Simulation summary

1. rhodium silicide (Pnma, no. 62), S trapped at a vacancy of Rh: RPBE on rescaled r²SCAN geometries (remark: not checked against measurements) log10 of the vacancy-to-host-atom ratio at which half of the sulfur is trapped at 100 °C -45.2, log10 of the vacancy-to-host-atom ratio at which half of the sulfur is trapped at 400 °C -25.4, log10 of the vacancy-to-host-atom ratio at which half of the sulfur is trapped at 800 °C -16.2